Calculated properties

Compound; Space group; Method; Result
orthorhombic BaY2NiO5; Immm, orthorhombic; r²SCAN+U; "average atomic basin volume of barium from Bader analysis 23.1 Å3; average atomic basin volume of yttrium from Bader analysis 12.4 Å3; average atomic basin volume of nickel from Bader analysis 8.5 Å3; average atomic basin volume of oxygen from Bader analysis 13.4 Å3"
cubic ErPdCu4; F-43m, cubic; DFT-r2SCAN; "average atomic basin volume of erbium from Bader analysis 14.1 Å3; average atomic basin volume of palladium from Bader analysis 19.0 Å3; average atomic basin volume of copper from Bader analysis 12.9 Å3"
triclinic Pd13Sb2; P-1, triclinic; DFT-r2SCAN; "average atomic basin volume of palladium from Bader analysis 15.4 Å3; average atomic basin volume of antimony from Bader analysis 16.4 Å3"
Rh2P; Fm-3m; DFT-r2SCAN; "average atomic basin volume of rhodium from Bader analysis 15.1 Å3; average atomic basin volume of phosphorus from Bader analysis 11.6 Å3"
cubic BaMn4Sb12; Im-3, cubic; r²SCAN+rVV10; "average atomic basin volume of barium from Bader analysis 26.4 Å3; average atomic basin volume of manganese from Bader analysis 14.0 Å3; average atomic basin volume of antimony from Bader analysis 29.9 Å3"
tetragonal La2Ir3PdGe4; P-4m2, tetragonal; DFT-r2SCAN; "average atomic basin volume of lanthanum from Bader analysis 20.5 Å3; average atomic basin volume of iridium from Bader analysis 22.8 Å3; average atomic basin volume of palladium from Bader analysis 18.8 Å3; average atomic basin volume of germanium from Bader analysis 15.3 Å3"
monoclinic RbCoTiS3; P2_1/m, monoclinic; DFT-r2SCAN; "average atomic basin volume of rubidium from Bader analysis 26.5 Å3; average atomic basin volume of cobalt from Bader analysis 11.9 Å3; average atomic basin volume of titanium from Bader analysis 9.1 Å3; average atomic basin volume of sulfur from Bader analysis 26.8 Å3"
monoclinic CaSc2Te4; P2/m, monoclinic; r²SCAN+rVV10; "average atomic basin volume of calcium from Bader analysis 14.5 Å3; average atomic basin volume of scandium from Bader analysis 11.8 Å3; average atomic basin volume of tellurium from Bader analysis 44.9 Å3"
tetragonal RhPdGaAl; P4mm, tetragonal; DFT-r2SCAN; "average atomic basin volume of rhodium from Bader analysis 19.4 Å3; average atomic basin volume of palladium from Bader analysis 18.8 Å3; average atomic basin volume of gallium from Bader analysis 11.7 Å3; average atomic basin volume of aluminum from Bader analysis 5.6 Å3"
orthorhombic Sc2Mg3Zr3; Amm2, orthorhombic; DFT-r2SCAN; "average atomic basin volume of scandium from Bader analysis 16.1 Å3; average atomic basin volume of magnesium from Bader analysis 11.9 Å3; average atomic basin volume of zirconium from Bader analysis 39.1 Å3"
tetragonal Ta8Nb; I4/mmm, tetragonal; DFT-r2SCAN; "average atomic basin volume of tantalum from Bader analysis 18.2 Å3; average atomic basin volume of niobium from Bader analysis 17.0 Å3"
tetragonal La6AgGa; I4/mmm, tetragonal; DFT-r2SCAN; "average atomic basin volume of lanthanum from Bader analysis 33.5 Å3; average atomic basin volume of silver from Bader analysis 31.4 Å3; average atomic basin volume of gallium from Bader analysis 32.2 Å3"
orthorhombic Mn2IrO6; Pnnm, orthorhombic; r²SCAN+U; "average atomic basin volume of manganese from Bader analysis 7.0 Å3; average atomic basin volume of iridium from Bader analysis 11.7 Å3; average atomic basin volume of oxygen from Bader analysis 11.0 Å3"
rhombohedral LiPaSb2S6; R3, rhombohedral; r²SCAN+rVV10; "average atomic basin volume of lithium from Bader analysis 3.8 Å3; average atomic basin volume of protactinium from Bader analysis 18.9 Å3; average atomic basin volume of antimony from Bader analysis 22.4 Å3; average atomic basin volume of sulfur from Bader analysis 30.7 Å3"
hexagonal Na6BeO4; P6_3mc, hexagonal; DFT-r2SCAN; "average atomic basin volume of sodium from Bader analysis 8.5 Å3; average atomic basin volume of beryllium from Bader analysis 1.5 Å3; average atomic basin volume of oxygen from Bader analysis 18.7 Å3"
tetragonal Ti2Fe2Ir2ZnAl; P-4m2, tetragonal; DFT-r2SCAN; "average atomic basin volume of titanium from Bader analysis 8.9 Å3; average atomic basin volume of iron from Bader analysis 13.3 Å3; average atomic basin volume of iridium from Bader analysis 23.2 Å3; average atomic basin volume of zinc from Bader analysis 11.2 Å3; average atomic basin volume of aluminum from Bader analysis 5.2 Å3"
orthorhombic Nb12MoIn3; Pmmm, orthorhombic; DFT-r2SCAN; "average atomic basin volume of niobium from Bader analysis 17.6 Å3; average atomic basin volume of molybdenum from Bader analysis 20.4 Å3; average atomic basin volume of indium from Bader analysis 21.0 Å3"
tetragonal BiNbO4; I4_1/a, tetragonal; DFT-r2SCAN; "average atomic basin volume of bismuth from Bader analysis 16.1 Å3; average atomic basin volume of niobium from Bader analysis 10.1 Å3; average atomic basin volume of oxygen from Bader analysis 13.5 Å3"
MgMnPd2; P4/mmm; DFT-r2SCAN; "average atomic basin volume of magnesium from Bader analysis 5.4 Å3; average atomic basin volume of manganese from Bader analysis 12.5 Å3; average atomic basin volume of palladium from Bader analysis 21.7 Å3"
hexagonal YAuO2; P6_3/mmc, hexagonal; DFT-r2SCAN; "average atomic basin volume of yttrium from Bader analysis 12.7 Å3; average atomic basin volume of gold from Bader analysis 25.8 Å3; average atomic basin volume of oxygen from Bader analysis 13.7 Å3"
triclinic AgTiO3; P-1, triclinic; DFT-r2SCAN; "average atomic basin volume of silver from Bader analysis 17.0 Å3; average atomic basin volume of titanium from Bader analysis 7.1 Å3; average atomic basin volume of oxygen from Bader analysis 12.6 Å3"
trigonal PdThTe2; P3m1, trigonal; r²SCAN+rVV10; "average atomic basin volume of palladium from Bader analysis 21.1 Å3; average atomic basin volume of thorium from Bader analysis 23.3 Å3; average atomic basin volume of tellurium from Bader analysis 42.4 Å3"
tetragonal MgCuAgAu; P4/nmm, tetragonal; DFT-r2SCAN; "average atomic basin volume of magnesium from Bader analysis 5.7 Å3; average atomic basin volume of copper from Bader analysis 14.7 Å3; average atomic basin volume of silver from Bader analysis 19.4 Å3; average atomic basin volume of gold from Bader analysis 23.8 Å3"
tetragonal Ti2RhGe2; P4/mbm, tetragonal; DFT-r2SCAN; "average atomic basin volume of titanium from Bader analysis 10.9 Å3; average atomic basin volume of rhodium from Bader analysis 20.3 Å3; average atomic basin volume of germanium from Bader analysis 17.6 Å3"
Y4Mg3Ir2; P2/m; DFT-r2SCAN; "average atomic basin volume of yttrium from Bader analysis 20.0 Å3; average atomic basin volume of magnesium from Bader analysis 23.8 Å3; average atomic basin volume of iridium from Bader analysis 36.8 Å3"
NpB2; P6/mmm; DFT-r2SCAN; "average atomic basin volume of neptunium from Bader analysis 17.1 Å3; average atomic basin volume of boron from Bader analysis 8.8 Å3"
tetragonal LaY2Al; P4/mmm, tetragonal; DFT-r2SCAN; "average atomic basin volume of lanthanum from Bader analysis 38.0 Å3; average atomic basin volume of yttrium from Bader analysis 22.8 Å3; average atomic basin volume of aluminum from Bader analysis 34.0 Å3"
monoclinic SrMnGe2S6; C2/c, monoclinic; r²SCAN+rVV10; "average atomic basin volume of strontium from Bader analysis 18.8 Å3; average atomic basin volume of manganese from Bader analysis 15.3 Å3; average atomic basin volume of germanium from Bader analysis 13.4 Å3; average atomic basin volume of sulfur from Bader analysis 31.0 Å3"
Fr4HfS4; I-42m; r²SCAN+rVV10; "average atomic basin volume of francium from Bader analysis 44.5 Å3; average atomic basin volume of hafnium from Bader analysis 13.9 Å3; average atomic basin volume of sulfur from Bader analysis 40.4 Å3"
La2Pt4Al3Sn; P-4m2; DFT-r2SCAN; "average atomic basin volume of lanthanum from Bader analysis 21.3 Å3; average atomic basin volume of platinum from Bader analysis 29.4 Å3; average atomic basin volume of aluminum from Bader analysis 7.6 Å3; average atomic basin volume of tin from Bader analysis 19.5 Å3"
rhombohedral CrCl3·6H2O; R-3c, rhombohedral; r²SCAN+U+rVV10; "average atomic basin volume of chromium from Bader analysis 7.6 Å3; average atomic basin volume of oxygen from Bader analysis 17.0 Å3; average atomic basin volume of hydrogen from Bader analysis 1.8 Å3; average atomic basin volume of chlorine from Bader analysis 34.5 Å3"
cubic Ba2YTiO6; Fm-3m, cubic; DFT-r2SCAN; "average atomic basin volume of barium from Bader analysis 22.8 Å3; average atomic basin volume of yttrium from Bader analysis 11.7 Å3; average atomic basin volume of titanium from Bader analysis 6.7 Å3; average atomic basin volume of oxygen from Bader analysis 13.9 Å3"